First-principles data

Within SevenNet-l3i5 (machine-learned potential), the (10-10) surface of BaV2CoO8 (P-3) (13.4 Å film) is found to have a surface energy γ of 0.45 J/m². Within PBEsol, Fe5CoPt4 (Pmmm) is found to have a lattice constant a of 2.667 Å, a b of 3.654 Å, a c of 13.28 Å, a D_calc of 14.35 g/cm³, an avg. NN distance rNN of 2.560 Å and a shortest interatomic contact of 2.378 Å.